At the HSE06 on r2SCAN geometries level, an In atom (bonded to 6 O; to 5 O without the defect; 3.99 Å from the defect) at an O vacancy (charge +2; the missing O was bonded to 2 In and 2 Zn; nearest metals In at 2.0 Å, Zn at 2.5 Å, In at 2.6 Å, Zn at 3.1 Å and Zn at 3.3 Å) in amorphous InGaZnO4 of low density (5.53 g/cm³) (remark: such values missed their lab check, which had only other elements; a learned potential made the glass; includes a lasting rearrangement of the glass) shows a quadrupole coupling constant C_Q of ¹¹⁵In of 209 MHz.